DFT results

[RPBE//rev-vdW-DF2] reaction MoH2Cp2* → MoH2(Cp)* + (Cp)* on Mo(110) precovered with 4.6 NH per nm², 1.75 nm² cell: forward barrier Ea,fwd, referenced to the adsorbed reactant = 0.17 eV, transition-state energy relative to the gas-phase reactant = -1.37 eV
[r2SCAN+rVV10//rev-vdW-DF2] surface reaction Ru(CH2CHCHCH2)(CO)3_ads → Ru(CH2CHCHCH)(CO)3_ads + H_ads on single-crystal Ru(0001) (remark: the same calculation in rev-vdW-DF2 missed its lab check): forward barrier Ea,fwd, referenced to the adsorbed reactant = 0.30 eV, transition-state energy relative to the gas-phase reactant = -4.58 eV